DFT results

Compound	Symmetry	Case	Theory	Result
Al₃CaGe	P1, triclinic	As atom occupying a Ge lattice site, dopant: As, 11.1%	LDA	electronic DOS in a window of about ±0.4 eV centered on the Fermi energy 0.420 states/eV per atom
Ba₄GeP	Fddd, orthorhombic	-	r2SCAN	electronic DOS in a window of about ±0.4 eV centered on the Fermi energy 0.521 states/eV per atom
Ag₁₄AuBi	Amm2, orthorhombic	neutral Ag vacancy defect (site 2 of 7), periodic cell with 32 atoms	r2SCAN	electronic DOS in a window of about ±0.4 eV centered on the Fermi energy 0.289 states/eV per atom
Ba₃FeN₃	P6₃/m, hexagonal	B atom occupying a N lattice site, 1/12 substitution	PBEsol	electronic DOS in a window of about ±0.4 eV centered on the Fermi energy 0.391 states/eV per atom; spin polarisation in the vicinity of the Fermi level 7.90 %; total spin magnetic moment of the cell 1.827 Bohr magnetons; maximum atom-resolved spin moment 1.331 Bohr magnetons